Calculated properties

Task: estimate the PET-OMat-S (machine-learned potential) result for Mg4CoSTe4 (I-4).
Answer: E_f -0.73 eV atom⁻¹

Q: What does r²SCAN give for Bi2YInO6 (Pc) (+1.2% biaxial strain in the (001) plane)?
A: The ΔE vs. the undeformed cell is 2.279 meV/atom and the average in-plane stress (σxx + σyy)/2 (tensile > 0) is 2.223 GPa.